Q: What does HSE06-D3(BJ)//r2SCAN+rVV10 give for the etch step (*Si)3Si• + COF2(g) → (*Si)3SiF + COF(g) (the dangling bond taking F from COF2) on Si(111), with one H on each top Si atom (1.15 nm² cell) (remark: not checked against measurements)?
A: The ΔE_ads prior to reaction (< 0 when bound) is -0.19 eV, the reaction energy from separated reactants to separated products is -0.34 eV, the reaction energy from separated reactants to adsorbed products is -0.51 eV and the desorption energy E_des of the volatile product is 0.17 eV.

Q: What does HSE06-D3(BJ)//r2SCAN+rVV10 with a CCSD(T) cluster correction give for the etch step (*O)2SiF2 + HF(g) → (*O)SiF3 + *OH (HF breaking the Si-O back bond; once the site has reacted with 1 HF) on SiO₂ (amorphous, free surface OH: 1.4 nm⁻²) (reacting Si: initial d(Si-F) = 1.58, 1.58 Å, d(Si-O) = 1.59, 1.60 Å, 1.60 Å bond broken, 1.45 nm² supercell) (remark: not checked against measurements; one patch of a glass that a learned potential made; one site of one small amorphous model; the surface is metastable, as it has a lower form)?
A: The ΔE_ads prior to reaction (< 0 when bound) is -0.42 eV and the reaction energy ΔEr (product relative to isolated reactants) is -0.34 eV.